{"formula": "AgGaZn", "sg": "P3m1, #156", "case": "gallium-site aluminum, 1 out of 9", "xc": "WC", "remark": "doubtful: it includes the strain energy of another functional's geometry", "substitution energy [eV]": -0.02}
{"formula": "Li2NbO6Os", "sg": "R-3, #148", "case": "osmium-site tellurium, 1 out of 4", "xc": "r2SCAN meta-GGA", "remark": "not the ground state; doubtful", "substitution energy [eV]": 0.10}
{"formula": "InS6Ti3", "sg": "R-3, #148", "case": "indium-site scandium, 1 out of 4", "xc": "HSE06 hybrid DFT", "substitution energy [eV]": -1.88}
{"formula": "NiAs-type scandium monotelluride", "case": "scandium-site bismuth, 1 out of 18", "xc": "DFT (PBEsol)", "substitution energy [eV]": 3.41}
{"formula": "LiNaPo", "sg": "P4/nmm, #129", "case": "polonium-site phosphorus, 1 out of 8", "xc": "PET-MAD-S 1.6 (machine-learned potential)", "substitution energy [eV]": 1.82}
{"formula": "ordered AlP0.25As0.75", "sg": "I-42m, #121", "case": "phosphorus-site antimony, 1 out of 5", "xc": "MACE-MPA-0+D3(BJ) (machine-learned potential)", "substitution energy [eV]": 1.21}
{"formula": "fischesserite (Ag3AuSe2)", "case": "gold-site lead, 1 out of 4", "xc": "PET-OMAD-S+D3(BJ) (machine-learned potential)", "substitution energy [eV]": 0.55}
{"formula": "Au5Pd5Sr2", "sg": "Pmmm, #47", "case": "strontium-site sodium (next to 6 Au and 12 Pd), 1 out of 4", "xc": "HSE06 hybrid DFT", "remark": "doubtful: it includes the strain energy of another functional's geometry", "substitution energy [eV]": 2.35}
{"formula": "scrutinyite-type tin(IV) oxide", "case": "oxygen-site arsenic, 1 out of 16", "xc": "DFT (PBEsol)", "substitution energy [eV]": 6.12}
{"formula": "Ba2Au3Si", "sg": "Pmm2", "case": "Zn substituting for Au (next to 2 Si), 1 in 12", "xc": "r2SCAN meta-GGA", "substitution energy [eV]": 0.66}
{"formula": "S4Se3Zn7", "sg": "R3, #146", "case": "selenium-site chlorine, 1 out of 6", "xc": "r2SCAN meta-GGA", "substitution energy [eV]": 1.68}
{"formula": "S3TiV", "sg": "P2_1/m, #11", "case": "sulfur-site antimony (4-fold site), 1 out of 18", "xc": "r²SCAN+SOC", "remark": "doubtful: it includes the strain energy of another functional's geometry", "substitution energy [eV]": 2.69}